When the gas-phase dissociation MoO2I → MoO2 + I is calculated with ωB97M-V//ωB97X-D3(BJ) (remark: not checked against measurements), the bond dissociation energy at 0 K is 3.06 eV. We ran HSE06-D3(BJ)//r2SCAN+rVV10 with a CCSD(T) cluster correction on the etch step (*Si)2SiF2 + F(g) → (*Si)SiF3 + *Si• (F• breaking the Si-Si back bond; once the site has reacted with 1 HF) on Si(111), with one H on each top Si atom (1.15 nm² cell) (remark: not checked against measurements; the path was followed in a higher electronic state) and found that its reaction energy relative to the separated reactants is -4.01 eV.